First-principles data

FrTlSb (space group C2/m) / r2SCAN+rVV10 shifted to the HSE06 gap / static refractive index n(0): 3.65 / ion-clamped dielectric constant: 13.3 / refractive index at 589 nm: 3.18 / optical birefringence (λ → ∞): 1.678 / birefringence at 589 nm: 0.391 / direct optical absorption onset E_onset at 1 μm⁻¹: 0.75 eV
La2GeS5 (space group P21/c) / DFT-r2SCAN / K/μ: 2.08 / longitudinal speed of sound: 4.70 km s⁻¹ / transverse sound velocity: 2.55 km s⁻¹ / Debye velocity: 2.84 km s⁻¹ / characteristic Debye temperature Θ: 293 K / minimum lattice thermal conductivity: 0.65 W m-1 K-1
Ba₂MnPtO₆ (space group P-3m1) / r2SCAN+U / cell volume per atom: 14.5 Å^3/atom
Rb₃SnBr₇ (space group Cm), 119Sn nuclear gamma resonance (NGR) spectrum / r2SCAN+rVV10 / Sn isomer shift relative to CaSnO₃ or SnO₂: 1.08 mm/s / electric quadrupole splitting at the tin nucleus: -0.42 mm/s / V_zz at the Sn nucleus: 5.02 ×10²¹ V/m² / asymmetry parameter η of the Sn EFG tensor: 0.00
AgZnGaS₃ (space group Cm) / GW (G0W0 from r2SCAN) / calculated energy band gap: 2.11 eV
AgAuV₂S₄ (space group P-3m1) / DFT-r2SCAN / 11 component of the elastic stiffness tensor in Voigt notation: 122 GPa / 12 component of the elastic stiffness tensor in Voigt notation: 12.9 GPa / 13 component of the elastic stiffness tensor in Voigt notation: 49.8 GPa / 33 component of the elastic stiffness tensor in Voigt notation: 354 GPa / 44 component of the elastic stiffness tensor in Voigt notation: 17.8 GPa / 14 component of the elastic stiffness tensor in Voigt notation: 0.3 GPa
SrGeP2 (space group I-42d) / DFT-r2SCAN / absolute value of eQV_zz/h at the germanium nucleus: 28.7 MHz / maximum germanium nuclear quadrupole resonance (NQR) frequency: 4.78 MHz / V_zz at the P nucleus: 7.46 ×10²¹ V/m² / asymmetry parameter η of the P EFG tensor: 0.83
Sr₄Ca₄Mg (space group I4/mmm) / DFT-r2SCAN / V_zz at the Sr nucleus: 0.64 ×10²¹ V/m² / asymmetry parameter η of the Sr EFG tensor: 0.55 / absolute value of eQV_zz/h at the strontium nucleus: 4.75 MHz / maximum strontium nuclear quadrupole resonance (NQR) frequency: 0.772 MHz / V_zz at the Ca nucleus: -0.22 ×10²¹ V/m² / asymmetry parameter η of the Ca EFG tensor: 0.15